formula; symmetry; case; functional; remark; result
AuCu3-type YSn3; Pm-3m, cubic; -; WC; doubtful; "density of states within about 0.2 eV of the Fermi level 0.488 states/eV per atom; mean Fermi velocity 7.159 10⁵ m/s"
ZrTa2Fe3; P4/mmm, tetragonal; -1.2% biaxial strain parallel to (001); MN15-L; doubtful; "density of states within about 0.2 eV of the Fermi level 0.748 states/eV per atom; spin polarisation near the Fermi level -31.50 %; largest spin moment on one atom 2.295 μB"
MgNi5Sn; P4/mmm; -; HSEsol; -; density of states within about 0.2 eV of the Fermi level 0.533 states/eV per atom
VMnFeGa; F-43m, cubic; uniaxially strained by +3.6% along [111]; r2SCAN; doubtful; "density of states within about 0.2 eV of the Fermi level 0.709 states/eV per atom; mean Fermi velocity 2.414 10⁵ m/s; spin polarisation near the Fermi level -24.56 %; largest spin moment on one atom 3.563 μB; orbital moment of the most magnetic element 0.014 μB; energy relative to the unstrained cell 11.34 meV/atom"
Pt8Cu; I4/mmm; -; HISS; -; density of states within about 0.2 eV of the Fermi level 0.594 states/eV per atom
TaNbCr2Mo2; Imm2; -; PBEsol; -; density of states within about 0.2 eV of the Fermi level 1.158 states/eV per atom
MgZrPd2; P63/mmc; -; optPBE-vdW; -; "density of states within about 0.2 eV of the Fermi level 0.661 states/eV per atom; shear modulus (Hill average) 36.82 GPa; Young's modulus (Hill average) 100.1 GPa; elastic constant C11 169.6 GPa; elastic constant C12 88.11 GPa; elastic constant C13 89.54 GPa"
TaS2; R-3m; +2.25% shear strain between [11-20] and [0001]; rev-vdW-DF2; -; "density of states within about 0.2 eV of the Fermi level 0.504 states/eV per atom; mean Fermi velocity 5.196 10⁵ m/s; energy relative to the unstrained cell 0.275 meV/atom; shear stress 0.188 GPa"
TiRuCo2Si5; P3m1, trigonal; -; r2SCAN-L; -; density of states within about 0.2 eV of the Fermi level 0.293 states/eV per atom
Ti3Pd5; P4/mmm, tetragonal; under an applied pressure of 10 GPa; HSE12s+SOC; -; density of states within about 0.2 eV of the Fermi level 0.476 states/eV per atom
Ta2Ge3; C2/m, monoclinic; -; BEEF-vdW; -; density of states within about 0.2 eV of the Fermi level 0.294 states/eV per atom
FeCoNi; P3m1; on the lattice of RuCoNi; r2SCAN; -; "density of states within about 0.2 eV of the Fermi level 0.970 states/eV per atom; spin polarisation near the Fermi level -71.59 %; largest spin moment on one atom 2.941 μB"
Nb2InO6; C2/m, monoclinic; under an applied pressure of 16 GPa; PBEsol; -; density of states within about 0.2 eV of the Fermi level 0.570 states/eV per atom
YAgCuIn; F-43m; -; r2SCAN; -; "density of states within about 0.2 eV of the Fermi level 0.328 states/eV per atom; mean Fermi velocity 7.418 10⁵ m/s; shear modulus (Hill average) 30.13 GPa; Young's modulus (Hill average) 81.30 GPa; elastic constant C11 117.8 GPa; elastic constant C12 75.84 GPa"
Ge2Te3; P-31m, trigonal; uniaxially strained by +0.5% along [0001]; LDA; -; density of states within about 0.2 eV of the Fermi level 0.415 states/eV per atom
Ni2Se3; P21/m, monoclinic; using the Ti2Se3 cell parameters; PBEsol; -; density of states within about 0.2 eV of the Fermi level 0.801 states/eV per atom